DFT results

compound; symmetry; functional; remark; result
Al2 Ga1 Zn2; C2/m; DFT-r2SCAN; -; "reflectivity (450 nm) 88 %; reflectivity (550 nm) 88 %; reflectivity (633 nm) 87 %; reflectivity (650 nm) 87 %"
Co5 Ni4 Rh1; P1; DFT-r2SCAN; -; "Co 3d PDOS per atom integrated over occupied states 7.7; centre of gravity of the occupied Co 3d states with respect to the Fermi energy -2.92 eV; Ni 3d PDOS per atom integrated over occupied states 8.8; centre of gravity of the occupied Ni 3d states with respect to the Fermi energy -2.34 eV; Rh 4d PDOS per atom integrated over occupied states 8.4; centre of gravity of the occupied Rh 4d states with respect to the Fermi energy -3.34 eV"
VPd5Au2; Pbam; DFT-r2SCAN; -; calculated energy gap including spin-orbit interaction 0.00 eV
YScMgAg; F-43m; DFT-r2SCAN; -; "Im ε_inter at ħω = 3 eV 9.3; Im ε_inter at ħω = 5 eV 6.9"
Cr1 Ge1 O6 Sn1; P42nm; r2SCAN+U; -; "average QTAIM atomic volume of Cr 6.9 Å3; average QTAIM atomic volume of Sn 9.6 Å3; average QTAIM atomic volume of Ge 6.2 Å3; average QTAIM atomic volume of O 11.6 Å3"
Al3 Ca2 Si1; R-3m; DFT-r2SCAN; -; "Im ε_inter at ħω = 0.5 eV 44; Im ε_inter at ħω = 0.75 eV 42; Im ε_inter at ħω = 1 eV 32; Im ε_inter at ħω = 1.25 eV 30; Im ε_inter at ħω = 1.5 eV 25; Im ε_inter at ħω = 2 eV 21"
TiNb2Ge; Cmcm; DFT-r2SCAN; -; "C44 53.4 GPa; C55 84.9 GPa; C66 55.3 GPa"
As2 K1 P1 Rb1; Fmmm; r2SCAN+rVV10; -; "Vzz at the P nucleus -7.03 ×10²¹ V/m²; EFG asymmetry parameter η at the P site 0.83"
Ag2 S1 Sb1 Se2; Cmc21; r2SCAN+rVV10; -; worst-axis ρ0λ 33.7 ×10⁻¹⁶ Ω m²
LaGaI4; C2/m; r2SCAN+rVV10; -; "Vzz at the La nucleus -8.32 ×10²¹ V/m²; EFG asymmetry parameter η at the La site 0.31; unsigned quadrupole coupling constant (QCC) of La 41.4 MHz; maximum lanthanum nuclear quadrupole resonance (NQR) frequency 8.79 MHz; Vzz at the Ga nucleus 1.60 ×10²¹ V/m²; EFG asymmetry parameter η at the Ga site 0.21"
Cu3FeCmTi3O12; R-3; r2SCAN+U; One compound that might be among its lowest competing phases, FeCm5Ti4O17 (structure by analogy, space group P2_1/c, with 108 atoms in its primitive cell), went uncalculated, so the energy above the hull may be too low; formation energy relative to the convex hull 9 meV/atom
Ba2AgP; R-3m; r2SCAN+rVV10; -; "Vzz at the Ba nucleus 3.97 ×10²¹ V/m²; EFG asymmetry parameter η at the Ba site 0.00; unsigned quadrupole coupling constant (QCC) of Ba 22.7 MHz; maximum barium nuclear quadrupole resonance (NQR) frequency 11.3 MHz; Vzz at the Ag nucleus 0.64 ×10²¹ V/m²; EFG asymmetry parameter η at the Ag site 0.00"
Mo5 Ti4; C2/m; DFT-r2SCAN; -; "ωp 3.63 eV; RMS Fermi velocity 2.76 ×10⁵ m/s; product of electrical resistivity ρ and carrier mean free path λ 11.6 ×10⁻¹⁶ Ω m²; minimum plasma frequency 3.41 eV; maximum Drude plasma frequency 3.96 eV; electrical resistivity times electron mean free path (ρ·λ) for transport along the best axis 9.73 ×10⁻¹⁶ Ω m²"
Au1 Gd4 Li1 O8; Cmmm; DFT-r2SCAN; -; cell volume per atom 13.1 Å^3/atom
P3 Ta1; Imm2; DFT-r2SCAN; -; "Ta 5d contribution to N(EF) in states per eV per Ta atom 0.20; P 3p contribution to N(EF) in states per eV per P atom 0.041"
TaNb5Ru2; I4/mmm; DFT-r2SCAN; -; "width of the hyperbolic region 0.00 eV; mean interband ε″ (800–2500 nm) 57"
Ag1 Br6 Cs2 V1; Fm-3m; r2SCAN+U+rVV10; -; "average QTAIM atomic volume of Cs 36.9 Å3; average QTAIM atomic volume of Ag 19.0 Å3; average QTAIM atomic volume of V 10.4 Å3; average QTAIM atomic volume of Br 34.5 Å3"
Ge2 Pt2 Y1; C2/m; DFT-r2SCAN; -; "ε1 at 633 nm -1.2; imaginary relative permittivity (2nk) at 633 nm 16"
K3Bi2(AsO4)3; C2/c; DFT-r2SCAN; -; "formation energy relative to the convex hull 0.0 meV/atom; energy of cohesion 4.16 eV/atom; mass density 5.12 g/cm3; ΔEf with SOC -1.619 eV/atom"
Co3 La2; Immm; DFT-r2SCAN; -; "nearest-neighbour Co–Co distance 2.38 Å; shortest La–Co distance 2.98 Å"
Ce5 Li1 Te8; C2; r2SCAN+rVV10; -; cell volume per atom 31.2 Å^3/atom
Ac2 Al4 Au3 Sn1; P-4m2; DFT-r2SCAN; -; "Ac 6d contribution to N(EF) in states per eV per Ac atom 0.59; Ac 5f contribution to N(EF) in states per eV per Ac atom 0.093; Au 5d contribution to N(EF) in states per eV per Au atom 0.073; Al 3p contribution to N(EF) in states per eV per Al atom 0.28; Sn 5s contribution to N(EF) in states per eV per Sn atom 0.043; Sn 5p contribution to N(EF) in states per eV per Sn atom 0.19"
Br6 Li3 Na2 Tl1; C2/m; r2SCAN+rVV10; -; "electron effective mass for density of states calculations 1.4 m0; conduction band effective density of states Nc at 300 K 3.9e+19 per cm³; energy separation between the two lowest conduction bands 1.25 eV; valence-band hole effective mass 0.94 m0; hole density-of-states effective mass 1.8 m0; effective density of states in the valence band at 300 K 6.3e+19 per cm³"
B2 Ce1 Ir2; Fddd; DFT-r2SCAN; -; mean interband ε″ (800–2500 nm) 23